DFT-PBEsol gives InSn5Ge6Si4 (space group P1) (close pair) (remark: doubtful: the reference from which the result counts may be unsound) a pair interaction energy E_int (negative values indicate attraction) of 0.153 eV.
DFT-PBEsol gives a slab model of the (100) surface of Hf2IrSi2 (about 8 Å thick (on the ordered crystal's own axes), with Co for the outermost Ir) an average DOS within approximately ±0.2 eV of the Fermi level of 0.832 states/eV per atom, a spin polarization near E_F of 2.66 % and a largest on-site spin moment of 0.372 μ_B.
DFT-HSE06 gives the (100) face of PtPdZn4 (space group C2/m) (8.1 Å film) a vacuum work function of 3.75 eV.
DFT-r2SCAN gives RbLaSe2 (space group R-3m) a formation energy of -2.10 eV per atom.